Simulation summary

[HSE06 hybrid DFT] CsAuCdSe2 (space group C2/m), neutral cadmium-on-gold antisite (Cd_Au), 30-site supercell, all Δμ = 0 relative to the elemental phases (remark: doubtful: it includes the strain energy of another functional's geometry): formation energy = 1.06 eV
[DFT-LDA] GaSi3Sn4Bi4 (space group Cm) (remark: doubtful): energy of mixing from GaSnBi and SiSnBi in the I4mm structure = 1.496 meV/atom
[WC] CuAu-ordered CuInS2 (space group P-4m2) (remark: doubtful: the gap is so narrow that the bands may be crossed or inverted): computed band gap = 0.14 eV; vs measured: CuInS2 (phase not stated): band gap 1.55 eV (77 K)
[GGA-PBEsol] Ti2IrO5 (space group C2/m): density of states within about 0.4 eV of the Fermi level = 0.313 states/eV per atom, spin polarisation near the Fermi level = 1.77 %, largest spin moment on one atom = 0.115 μB